Calculated properties

Pd2ZrPb3 (Fmm2, #42) was studied in r²SCAN, where its lowest zone-centre optic mode frequency (negative when imaginary) equals 42.26 cm-1.

LiBaSrO6At (F-43m) was studied in GGA-PBEsol, where its Voigt-Reuss-Hill Poisson ratio ν_VRH equals 0.258, its polycrystalline longitudinal sound velocity equals 4.785 km/s, its transverse acoustic velocity vT in polycrystalline form equals 2.733 km/s and its elastic Debye temperature θD equals 378.8 K.

Within DD-RSH-CAM, ordered Cs0.5Rb0.5IO3 (Pm, #6) is found to have a theoretical direct band gap of 5.898 eV and a median optical excitation energy of 11.74 eV.

Within r²SCAN, Au6NiBi (P4/mmm, #123) (lattice parameters set to Pd6NiBi values) is found to have a C33 of 294.3 GPa, a C44 of 44.52 GPa, a Voigt-Reuss-Hill Poisson ratio ν_VRH of 0.448, a polycrystalline longitudinal sound velocity of 4.053 km/s, a transverse acoustic velocity vT in polycrystalline form of 1.248 km/s and an elastic Debye temperature θD of 169.2 K.

Mg2SiGe2 (R3m, #160) was studied in LDA (remark: doubtful: it includes the strain energy of another functional's geometry), where its ΔEf equals 0.3 eV atom⁻¹.

CrRu5Si4 (P4/mmm, #123) was studied in GGA-PBEsol (remark: not the ground state), where its volume equals 12 Å³/atom.

ordered Ba0.5Sr0.5AuSBr (P4mm, #99) was studied in rVV10, where its near-Fermi-level density of states (DOS, window half-width ≈ 0.2 eV) equals 0.444 states/eV per atom.

Within r²SCAN+rVV10, HF (Fm-3m, #225) (under 1.5 GPa pressure) is found to have a median optical excitation energy of 8.356 eV.

NaLi2CrO4 (I-42m) (at 2.5 GPa) was studied in TASK, where its magnetic moment equals 0.1 μB per atom.

Within GGA-PBEsol, ZrCoPtAl (F-43m) is found to have a volume of 15 Å³/atom.

Within PET-MAD-S 1.6 (machine-learned potential), V2AuAl (I4/mmm, #139) is found to have a lowest zone-centre optic mode frequency (negative when imaginary) of 156.8 cm-1.

ZrMo2SiC4 (P3m1, #156) was studied in HSE, where its near-Fermi-level density of states (DOS, window half-width ≈ 0.2 eV) equals 0.231 states/eV per atom.